When hexagonal Mn₃Sc₂Ge [P6₃/mmc] is calculated with MACE-MPA-0 (machine-learned potential), the bulk modulus is 124 GPa.

We ran DFT-PBEsol on monoclinic PdAg₂F₄ [P2₁/c] and found that its bulk modulus is 61 GPa.

When hexagonal Ti₅Si₃O [P6₃/mcm] is calculated with DFT-PBEsol, the bulk modulus is 175 GPa.

We ran PET-OMat-S (machine-learned potential) on LaPtGeSi [P21/m] and found that its bulk modulus is 102 GPa.

When rhombohedral InCu₂IrSc₄ [R3̄m] is calculated with DFT-PBEsol, the bulk modulus is 106 GPa.

We ran HSE06+D3(BJ) on ZrTiS2Se2 [P2/m] and found that its bulk modulus is 47 GPa.

When ScBi3S6 [P21/m] is calculated with DFT-PBEsol, the bulk modulus is 47 GPa.

When triclinic Ni₁₃V₂ [P1̄] is calculated with MEAM (force field), the bulk modulus is 187 GPa.

When monoclinic ordered Ba₀.₁₂₅Ca₀.₈₇₅Pb₂ [Pm] is calculated with PET-MAD-S 1.6 (machine-learned potential), the bulk modulus is 34 GPa.

We ran PET-OMAD-S (machine-learned potential) on orthorhombic IrRu₃W₄ [Fmm2] and found that its bulk modulus is 314 GPa.

We ran EAM (force field) on monoclinic Ni₅Co₂Fe₅ [C2/m] and found that its bulk modulus is 146 GPa.

When rhombohedral GaHf₂N [R3̄m] is calculated with PET-MAD-S 1.6 (machine-learned potential), the bulk modulus is 145 GPa.

When LaCuIrGe2 [I-4m2] is calculated with DFT-PBEsol, the bulk modulus is 122 GPa.

When rhombohedral NbHf₅N₆ [R32] is calculated with PET-MAD-S 1.6 (machine-learned potential), the bulk modulus is 221 GPa.

When Zr3NbAl2C2 [P3m1] is calculated with DFT-PBEsol, the bulk modulus is 144 GPa.

We ran DFT-PBEsol on orthorhombic Zn₂CdSTe₂ [Imm2] and found that its bulk modulus is 54 GPa.